Compound, Symmetry, System, Functional, Remark, Total magnetic moment per atom [μB per atom]
MnIn12, "Im-3, No. 204", P = 2 GPa, vdW-DF-cx, -, 0.3
Sn2VMo2Se10, "P-3m1, No. 164", -, DFT-HSE06, -, 0.1
Zr4CrN5, "R-3m, No. 166", -, WC, -, 0.2
CeNbO4, C2/c, -, DFT-r2SCAN, -, 0.2
CrRuPd6, "P4/mmm, No. 123", -, DFT-PBEsol, doubtful, 0.7
ZrMoSe2Te2, "P2/m, No. 10", -, PBEsol+SOC, -, 0.0
Ca2Co3As4, "P4mm, No. 99", -, DFT-r2SCAN, -, 0.1
In2CuMnS4, "Amm2, No. 38", -, DFT (LDA), -, 0.5
FrCrTe2, "R-3m, No. 166", -, DD-r2SCANH, -, 0.8
MoCu3S4, "P-43m, No. 215", -, DFT-PBEsol, -, 0.1
SnTa2TiO8, "P2/m, No. 10", P = 7.5 GPa, DFT-r2SCAN, -, 0.1
Ni8N, "Fm-3m, No. 225", +0.5% axial strain in the [001] direction, rMS-RPBEl, -, 0.4